Calculated properties

* Sr₂PtNiO₆ (space group R3̄), neutral oxygen vacancy, 40-atom simulation cell, with respect to the elemental phases: optPBE-vdW (remark: doubtful: it includes the strain energy of another functional's geometry) ΔEf 1.29 eV
* ordered In₀.₆₂₅Ga₀.₃₇₅Te₀.₁₂₅Se₀.₈₇₅ (space group Pm), neutral selenium vacancy (site 3 of 7), 32-atom simulation cell, with respect to the elemental phases: PET-OMat-S+D3(BJ) (machine-learned potential) ΔEf 2.27 eV
* Mg₄Au₃Cu (space group R3̄m), neutral copper vacancy, 32-atom simulation cell, with respect to the elemental phases: r2SCAN ΔEf -0.09 eV
* TiMoNi₂Al₄ (space group Pmm2), neutral molybdenum vacancy, 32-atom simulation cell, with respect to the elemental phases: MACE-MPA-0 (machine-learned potential) ΔEf 1.12 eV
* In₂PbF₄, neutral lead vacancy in a sheet, 28-atom simulation cell, with respect to the elemental phases: PET-OMat-S (machine-learned potential) (remark: doubtful) ΔEf 3.03 eV
* CaCuZnAl (space group R3m), neutral copper vacancy, 32-atom simulation cell, with respect to the elemental phases: LDA (remark: doubtful: it includes the strain energy of another functional's geometry) ΔEf 1.02 eV
* HfTi₂SiO₈ (space group Imm2), neutral silicon antisite on the titanium site (site 1 of 2), 48-atom simulation cell, with respect to the elemental phases: SCAN+rVV10 (remark: doubtful: it includes the strain energy of another functional's geometry) ΔEf 2.18 eV
* Rh4PdAl5 (space group P4/mmm), neutral Rh vacancy (site 1 of 2), 40-atom cell, from the pure elements: r²SCAN+SOC (remark: doubtful: it includes the strain energy of another functional's geometry) ΔEf 2.33 eV
* SrMnBi₂ (space group C2), neutral manganese vacancy (site 2 of 2), 32-atom simulation cell, with respect to the elemental phases: PBEsol ΔEf -0.13 eV
* SrMgCu₁₀ (space group Pmmm), neutral copper vacancy (site 3 of 5), 24-atom simulation cell, with respect to the elemental phases: PBEsol ΔEf 0.99 eV
* AlNbO₄ (space group F4̄3m), neutral niobium vacancy, 24-atom simulation cell, with respect to the elemental phases: AM05 (remark: doubtful: it includes the strain energy of another functional's geometry) ΔEf 19.55 eV
* Ba₇Bi₃O₂ (space group I4/mmm), neutral boron in an interstitial position, 24-atom simulation cell, with respect to the elemental phases: MS1 (remark: doubtful: it includes the strain energy of another functional's geometry) ΔEf 1.95 eV
* TlGeVCl₆ (space group P312), neutral chlorine vacancy, 27-atom simulation cell, with respect to the elemental phases: PBEsol ΔEf 2.30 eV
* AgHgF₆ (space group P1̄), neutral fluorine vacancy (site 3 of 3), 32-atom simulation cell, with respect to the elemental phases: LDA (remark: doubtful: it includes the strain energy of another functional's geometry) ΔEf 1.22 eV
* LiZrCoGe (space group F4̄3m), neutral cobalt vacancy, 32-atom simulation cell, with respect to the elemental phases: LDA (remark: doubtful) ΔEf 2.56 eV
* Ta₂WSe₄Te₂ (space group P3m1), neutral boron in an interstitial position, 36-atom simulation cell, with respect to the elemental phases: vdW-DF-cx (remark: doubtful: it includes the strain energy of another functional's geometry) ΔEf 0.68 eV
* AuInTe₂ (space group Pbcn), neutral tellurium vacancy, 32-atom simulation cell, with respect to the elemental phases: HSE06+D3(BJ) (remark: doubtful: it includes the strain energy of another functional's geometry) ΔEf 2.17 eV
* Si4Ge3Sn (space group Amm2), neutral Si-on-Sn antisite, 32-atom cell, from the pure elements: HSE06 (remark: doubtful: it includes the strain energy of another functional's geometry) ΔEf -0.58 eV
* KCu₃Se₂ (space group C2/m), neutral selenium vacancy (4-fold site), 36-atom simulation cell, with respect to the elemental phases: LDA (remark: doubtful: it includes the strain energy of another functional's geometry) ΔEf 2.15 eV
* AgCu₂Cl₄ (space group P4̄2m), neutral copper vacancy, 28-atom simulation cell, with respect to the elemental phases: HSE06 (remark: doubtful: it includes the strain energy of another functional's geometry) ΔEf 1.04 eV
* MgFe6P4 (space group P-6m2), neutral O interstitial, 33-atom cell, from the pure elements: PBEsol ΔEf -0.89 eV
* ordered SrAu₂Ga₀.₅Al₁.₅ (space group P4̄m2), neutral strontium vacancy, 30-atom simulation cell, with respect to the elemental phases: PET-OMat-S (machine-learned potential) ΔEf 2.86 eV
* CsPO₃ (space group Pnma), neutral cesium vacancy, 40-atom simulation cell, with respect to the elemental phases: MACE-MPA-0 (machine-learned potential) ΔEf 3.83 eV
* Ta₂Ru₃Co₃ (space group P4mm), neutral cobalt vacancy (next to 6 Co, 2 Ru and 4 Ta), 32-atom simulation cell, with respect to the elemental phases: PBEsol ΔEf 2.32 eV